KHF2 (I4/mcm), +1.5% uniaxial strain along [100] by PBE → mean electron mass 0.57 m_e
HfSnS4, freestanding sheet by PBEsol (remark: doubtful: it includes the strain energy of another functional's geometry) → energy of formation -1.0 eV/atom